Simulation summary

CdCuS₂ (P3m1, #156) | PBEsol | enthalpy of formation -0.32 eV atom⁻¹
ordered Ga₀.₇₅Al₀.₂₅N (Pm, #6) | PBEsol | shortest N–neighbor distance in the first coordination shell 1.895 Å | longest N bond length in the first coordination shell 1.961 Å
TiSi3Ge4 (P-43m) | PBEsol | νH 0.377 | longitudinal sound velocity vl (polycrystalline) 5.053 km/s | shear sound speed (polycrystalline) 2.248 km/s | Debye temperature from elastic constants 267.8 K
Au₅Sn (R32, #155), (101̄0) biaxial strain, ε = -0.8% | MACE-MPA-0 (machine-learned potential) | strain energy Es 0.407 meV per atom | ⟨σ∥⟩ (tension positive) -0.391 GPa